Simulation summary

With optB88-vdW//rev-vdW-DF2, we obtain for the dissociation of adsorbed Al(N(CH₃)₂)2(Cp) into adsorbed Al(N(CH₃)₂)2 and adsorbed Cp on Al/Ru-terminated RuAl(110) (remark: the same calculation in rev-vdW-DF2 missed its lab check; an adsorbate's ring lies on the surface, and has nearly left its metal) an Ea from the adsorbed reactant of 0.78 eV.